BEEF-vdW predicts that a neutral nickel vacancy (site 2 of 2) in Fe1 Ni6 Pd1 (P6̄m2) (supercell size: 24 atoms) has a density of states within about 0.4 eV of the Fermi energy of 1.200 states/eV per atom, a spin polarisation of the electronic states near the Fermi level of -65.31 %, a net spin magnetisation per cell of 19.97 μB and a highest spin magnetic moment among all atomic sites of 2.921 μB.
DFT (r2SCAN) gives tungsten on the titanium site (site 5 of 5) in Hf2 N8 Ti5 Zr1 (R3m) (20% W-doped) a density of states within about 0.4 eV of the Fermi energy of 0.398 states/eV per atom.
hybrid DFT (HSE06) predicts that a neutral palladium vacancy (next to 3 Ca, 5 Pd and 3 Sb) in Ca2 Pd9 Sb4 (P3̄m1) (supercell size: 45 atoms) has a density of states within about 0.4 eV of the Fermi energy of 0.381 states/eV per atom.
TM predicts that Pt2 Sc1 Y1 (P2₁/m) has a density of states within about 0.4 eV of the Fermi energy of 0.542 states/eV per atom.